the transition state of the gas-phase oxidative addition MoCp(CO)(NO) + CH4 → MoH(CH3)Cp(CO)(NO) (singlet path, step 2 of 2) was studied in ωB97X-D3(BJ), where its magnitude of the imaginary frequency equals 810 cm-1, its C-H distance (additional bond between the two reactants) equals 1.97 Å, its C-H Mayer bond order (additional bond between the two reactants) equals 0.13 and its total Hirshfeld charge on the first reactant's atoms equals 0.08 e.